hexagonal Nb-Pt-Ga compound Nb2PtGa3 (P6_3/mmc)
functional: HSE06
D(E) averaged from about 0.4 eV below to about 0.4 eV above EF: 0.277 states/eV per atom

monoclinic Mg-La-Ag-Zn compound MgLa4Ag2Zn (C2/m)
functional: r²SCAN
D(E) averaged from about 0.4 eV below to about 0.4 eV above EF: 1.012 states/eV per atom

CdI2-type TiTe2, scandium at the titanium position, 1/9 substitution
functional: HISS
D(E) averaged from about 0.4 eV below to about 0.4 eV above EF: 0.148 states/eV per atom

tetragonal lanthanum rhodium zinc silicide (La2Rh3ZnSi4) (P-4m2), neutral zinc-on-silicon antisite (site 1 of 3), calculated in a cell of 40 atoms
functional: r2SCAN+SOC
D(E) averaged from about 0.4 eV below to about 0.4 eV above EF: 0.600 states/eV per atom

monoclinic Ba-Au-Zn compound BaAu11Zn (C2/m), indium at the gold position (next to 8 Au and 2 Zn), doped with 9.09% indium
functional: BEEF-vdW
D(E) averaged from about 0.4 eV below to about 0.4 eV above EF: 0.257 states/eV per atom

cubic Ta-Nb-Mo-Cr compound TaNbMoCr (F-43m), tungsten at the molybdenum position, 1/8 substitution
functional: r2SCAN+SOC
D(E) averaged from about 0.4 eV below to about 0.4 eV above EF: 0.924 states/eV per atom

ZrPdAs (P31m), neutral As-on-Pd antisite, 27-atom cell
functional: HSE06
D(E) averaged from about 0.4 eV below to about 0.4 eV above EF: 0.376 states/eV per atom

tetragonal calcium zirconium iridium silicide (CaZrIr4Si4) (P4/mmm)
functional: LDA
D(E) averaged from about 0.4 eV below to about 0.4 eV above EF: 0.314 states/eV per atom

Ti5NbTa2C6 (Amm2)
functional: HSE06
D(E) averaged from about 0.4 eV below to about 0.4 eV above EF: 0.231 states/eV per atom
excess enthalpy over a mechanical mixture of Cmcm Ti3TaC3 and Cmcm Nb3TaC3: -17.96 meV per atom

Mg3Ga (R-3m), Ge substituting for Ga (site 1 of 2), 1 in 8
functional: r²SCAN
D(E) averaged from about 0.4 eV below to about 0.4 eV above EF: 0.352 states/eV per atom

tetragonal Ti-Co-Al compound TiCo2Al2 (I4/mmm)
functional: TM
D(E) averaged from about 0.4 eV below to about 0.4 eV above EF: 0.894 states/eV per atom
degree of spin polarisation around EF: -30.70 %
largest local spin magnetic moment μ_spin: 1.400 μB

Hf2Ge (I4/mcm), W substituting for Ge, 1 in 8
functional: r²SCAN
D(E) averaged from about 0.4 eV below to about 0.4 eV above EF: 0.622 states/eV per atom

tetragonal Y2SiSe (P4/mmm), neutral yttrium vacancy (next to 2 Se and 4 Si), calculated in a cell of 32 atoms
functional: PBEsol
D(E) averaged from about 0.4 eV below to about 0.4 eV above EF: 0.351 states/eV per atom

Ca4Mg3 (I4/mmm)
functional: r²SCAN
D(E) averaged from about 0.4 eV below to about 0.4 eV above EF: 0.750 states/eV per atom

monoclinic Rh3GeBi2 (Cm), lead at the bismuth position, 1/12 substitution
functional: r2SCAN+SOC
D(E) averaged from about 0.4 eV below to about 0.4 eV above EF: 0.505 states/eV per atom

HfTiNbSi6 (Cm)
functional: LDA
D(E) averaged from about 0.4 eV below to about 0.4 eV above EF: 0.613 states/eV per atom

cubic Mg-Bi compound Mg4Bi3 (I-43d)
functional: r2SCAN+SOC
D(E) averaged from about 0.4 eV below to about 0.4 eV above EF: 0.394 states/eV per atom

trigonal VPt4SSe9 (P3m1)
functional: rVV10
D(E) averaged from about 0.4 eV below to about 0.4 eV above EF: 0.371 states/eV per atom
degree of spin polarisation around EF: 48.03 %
largest local spin magnetic moment μ_spin: 1.521 μB

rhombohedral Ta-V-Co compound Ta2V3Co (R-3m), titanium at the vanadium position, 1/12 substitution
functional: r2SCAN+rVV10
D(E) averaged from about 0.4 eV below to about 0.4 eV above EF: 0.990 states/eV per atom

trigonal AlB3P2As2 (P3m1)
functional: TASK
D(E) averaged from about 0.4 eV below to about 0.4 eV above EF: 0.084 states/eV per atom

Hf6FeGe2 (P31m), neutral Hf interstitial, 27-atom cell
functional: HSE06
D(E) averaged from about 0.4 eV below to about 0.4 eV above EF: 0.575 states/eV per atom

orthorhombic lanthanum titanium iridium silicide (La2TiIr3Si4) (C222)
functional: r²SCAN
D(E) averaged from about 0.4 eV below to about 0.4 eV above EF: 0.611 states/eV per atom

hexagonal Ir-Co compound Ir3Co (P-6m2)
functional: LDA
D(E) averaged from about 0.4 eV below to about 0.4 eV above EF: 1.239 states/eV per atom
degree of spin polarisation around EF: -0.59 %
largest local spin magnetic moment μ_spin: 1.500 μB

orthorhombic Ta-Ru-Al compound TaRu6Al5 (Cmmm), neutral ruthenium vacancy (next to 6 Al, 6 Ru and 2 Ta), calculated in a cell of 36 atoms
functional: r2SCAN+SOC
D(E) averaged from about 0.4 eV below to about 0.4 eV above EF: 0.592 states/eV per atom